Cr4AlCuTe8 [F-43m] by r²SCAN+rVV10 (remark: without LO-TO splitting) => maximum zone-center phonon frequency (no LO-TO splitting) 304 cm⁻¹
ZrBi2O5 [Pnma] by r2SCAN (remark: has imaginary modes; without LO-TO splitting) => maximum zone-center phonon frequency (no LO-TO splitting) 611 cm⁻¹
RuSbTe [Pmn2_1] by r2SCAN (remark: has imaginary modes; without LO-TO splitting) => maximum zone-center phonon frequency (no LO-TO splitting) 215 cm⁻¹
GaIn3N4 [Cm] by r2SCAN (remark: without LO-TO splitting) => maximum zone-center phonon frequency (no LO-TO splitting) 618 cm⁻¹
Sr2ScSbO6 [C2/m] by r2SCAN (remark: without LO-TO splitting) => maximum zone-center phonon frequency (no LO-TO splitting) 784 cm⁻¹
In2Zn2O5 [P6_3/mmc] by r2SCAN (remark: without LO-TO splitting) => maximum zone-center phonon frequency (no LO-TO splitting) 697 cm⁻¹
Ag2SiSe3 [Cmc2_1] by r²SCAN+rVV10 (remark: without LO-TO splitting) => maximum zone-center phonon frequency (no LO-TO splitting) 457 cm⁻¹
SFRO [C2/m] by r²SCAN+U (remark: has imaginary modes; without LO-TO splitting) => maximum zone-center phonon frequency (no LO-TO splitting) 729 cm⁻¹